First-principles data

| Crystal | Symmetry | Theory | Calculated band gap [eV] |
|---|---|---|---|
| As8Te9 | R-3m | PBE+D4 | 0.00 |